Crystal & Case & Theory & Remark & Result \\
\hline
interstitial O solute at the 48.9° asymmetric Σ51 GB, (1 $\bar{4}$ 0)/($\bar{1}$0 $\bar{2}$ 7), in bcc Mo & stability rank 10 (of 121 sites, from the most stable down) by ML interatomic potential, 0.81 solute atoms per nm² of area & r2SCAN + Landauer transport & this method missed its lab check on pure metals' clean boundaries; the solute changed the boundary's structure & specific resistance added to the clean boundary's 0.015 fΩ m²; specific resistance 1.03 fΩ m²; mean electron reflection probability (incident from the (1 -4 0) grain) 56.7 %; mean electron reflection probability (incident from the (-10 -2 7) grain) 54.5 %; Landauer conductance per area 0.5382 ×10¹⁵ S/m² \\
W guest atoms at the symmetric (10$\bar{1}$3)[1$\bar{2}$10] tilt boundary of hcp Ru & sitting substitutionally on Ru positions, solute excess counted as 4.5 solute atoms per nm² & PBEsol + Landauer transport & the same calculation in r2SCAN missed its lab check on pure metals' clean boundaries; may not be converged & specific resistance added to the clean boundary's 0.090 fΩ m²; specific resistance 0.410 fΩ m²; mean electron reflection probability 41.7 %; Landauer conductance per area 1.018 ×10¹⁵ S/m² \\
Co at the Σ3 (111)[1-10] symmetric tilt grain boundary (coherent twin) in fcc Cu & substituting for Cu, 6.02 solute atoms per nm² & r2SCAN + Landauer transport & this method missed its lab check on pure metals' clean boundaries; the solute hardly binds there; the solute's site lies off the boundary plane; the functionals differ widely on the added resistance; what a magnetic solute adds depends strongly on the functional; may not be converged & specific resistance added to the clean boundary's 0.0695 fΩ m²; specific resistance 0.0947 fΩ m²; mean electron reflection probability 9.56 %; Landauer conductance per area 1.010 ×10¹⁵ S/m² \\
Σ5 (310)[001] symmetric tilt GB in CsCl-type RuAl with Cu on Ru sites & number of solute atoms per unit GB area = 3.55 nm⁻² & LAK + Landauer transport & the same calculation in r2SCAN missed its lab check on pure metals' clean boundaries; the solute hardly binds there; the solute's site lies off the boundary plane; may not be converged & specific resistance added to the clean boundary's -0.25 fΩ m²; specific resistance 2.32 fΩ m²; mean electron reflection probability 75.1 %; Landauer conductance per area 0.3239 ×10¹⁵ S/m² \\